Computed values

[transition-state theory on ωB97M-V//r2SCAN+rVV10] OH-terminated amorphous SiO₂ (4.1 OH nm⁻²), reaction iPrOH → OiPr* + H* (by O-H scission, opening one of the surface's Si-O bonds; iPrOH = isopropanol), 1.45 nm² slab cell, gas phase at 10 Pa (remark: r2SCAN+rVV10 missed its lab check on sticking probabilities; a higher saddle may lie on the way; a lower path may exist; one patch of a glass that a learned potential made; the product can fall back, so it assumes a further step that takes 1 s; the slab has a lower form; with estimated vibrations): log10 of the net rate per site in s⁻¹ at 150 °C, ignoring competing reactions = -4.8, log10 of the net rate per site in s⁻¹ at 250 °C, ignoring competing reactions = -4.9, log10 of the net rate per site in s⁻¹ at 350 °C, ignoring competing reactions = -6.2, log10 of the net rate per site in s⁻¹ at 450 °C, ignoring competing reactions = -7.2
[rev-vdW-DF2] Al(C₂H₅)₂Cl(ads) → Al(C₂H₅)Cl(ads) + C₂H₅(ads) on mixed-terminated (Al/Sc) Al₃Sc(111) (remark: this method puts whole depositions too far uphill): reaction energy relative to isolated adsorbed species, without coadsorbate interactions = -0.10 eV
[HSE06 hybrid DFT] InGaZnO₄ (space group #10), silver dopant on a gallium site, cation-ordered cell, M = 1 μB at charge +1, M = 0 μB at charge 0 (remark: from an extrapolated curve; such barriers missed their lab check, and real ones can be far lower): classical activation energy for electron capture at charge +1, from the CC diagram = 1.16 eV, Marcus barrier for conduction-band electron capture by the +1 charge state = 1.16 eV, Marcus activation energy for hole capture by the defect in charge state 0 = 0.08 eV
[r2SCAN meta-GGA] amorphous In-Ga-Zn oxide (In:Ga:Zn = 4:2:3), O atom (bonded to 1 In, 1 Ga and 1 Zn at 1.79 to 2.05 Å), defect-free, quenched sample 2 (remark: such values missed their lab check; a learned potential made the glass; the sign means little, as η is near 1): ¹⁷O quadrupole coupling constant (C_Q) = -3.53 MHz, electric field gradient asymmetry parameter = 0.93
[r2SCAN+rVV10] hydroxyl-covered monoclinic HfO₂(-111) with OH densities of 2.3 nm⁻² (terminal) and 2.3 nm⁻² (bridging), C atom (in C3H9HfNO; bonded to 2 H, N and C) of the adsorbed product of the step (O)2Hf(NEtMe)2* + H2O → (O)2Hf(NEtMe)(OH)* + HNEtMe (earlier: Hf(NEtMe)4 binds at O-H and loses NEtMe as HNEtMe, then the grafted group loses NEtMe as HNEtMe to another O-H), areal coverage of 0.76 per square nanometer (remark: the product may have lower forms): bond length d(C-H) = 1.10 Å, bond length d(C-N) = 1.45 Å, C–C bond length = 1.52 Å, vertical offset Δz from the highest non-H atom of the pre-adsorption surface = 3.0 Å
[HSE06 ΔSCF on r2SCAN+rVV10 geometries] (2×1)-reconstructed Si(100) surface with each dimer atom capped by one H, Al atom (in C6H19AlN3; bonded to 3 N, and to Si of the surface) of reacted Al(NMe2)3 (turned into C6H19AlN3 (with H from the slab, on Si)), areal coverage of 0.85 per square nanometer (remark: its lab check passed, but had no case like this; its calibration, in a metal, may not carry over; other products may be lower): aluminum 2p3/2 ionisation energy referred to the adsorbate-free surface's vacuum level after calibration against a single measured line = 77.46 eV
[transition-state theory on PBEsol with r2SCAN+rVV10's prefactor] single Ir adatom on the W(100) surface (remark: the same calculation in r2SCAN+rVV10 missed its lab check on barriers): hopping rate per path in the second easiest direction at 25 °C = 3.9e-16 s⁻¹, hopping rate per path in the second easiest direction at 100 °C = 1.4e-10 s⁻¹, hopping rate per path in the second easiest direction at 250 °C = 0.00031 s⁻¹, hopping rate per path in the second easiest direction at 400 °C = 1.0 s⁻¹
[PBEsol ΔSCF on r2SCAN+rVV10 geometries] Si-terminated bare CoSi₂(111) surface (outermost trilayer Si-Co-Si), P atom (bonded to 3 H, and to Co of the surface) of intact adsorbed PH3, areal coverage of 0.91 per square nanometer (remark: its lab check passed, but had no case like this): binding energy of the P 2p3/2 photoemission line (zero at the Fermi level, calibrated using one measured line) = 130.72 eV
[RPBE] coincidence interface of Si-terminated NiSi2(111) with Ta-terminated WC-type TaN(0001), 7:12 supercell match, relative rotation 10.9°, with the strain (-1% and -1%) applied to TaN (remark: not checked against measurements; an idealized interface): work of separation on the NiSi₂ side of the interface, with the NiSi₂ interfacial layer left behind = 1.57 J m⁻²
[r2SCAN + Landauer transport] N at the (10-12)[1-210] symmetric tilt grain boundary in hcp Ru, interstitial, 1.46 solute atoms per nm² (remark: this method missed its lab check on pure metals' clean boundaries; may not be converged): increase in resistance-area product over the clean boundary = -0.037 fΩ m², ASR (area-specific resistance) = 0.507 fΩ m², average electron reflection coefficient = 46.9 %, Landauer conductance per unit cross-sectional area = 0.9249 ×10¹⁵ S/m²
[DD-RSH-CAM] alpha-Si₃N₄, bismuth dopant on a silicon site, 6c site, 4-fold coordinated by nitrogen, average site–N distance 1.74 Å: nearest-neighbour Bi–N distance, charge state -5 = 2.40 Å, displacement of Bi from the lattice site in charge state -5 = 1.94 Å
[r2SCAN+rVV10 + SOC] C interstitial within a freestanding 2H-MoSe₂ monolayer (remark: the same atoms are lower as another defect; such values missed their lab check): (0/+) thermodynamic transition level above the valence band edge = -0.13 eV, (0/+) thermodynamic transition level below the conduction band edge = 1.59 eV, CTL (+1/0) w.r.t. vacuum = -5.61 eV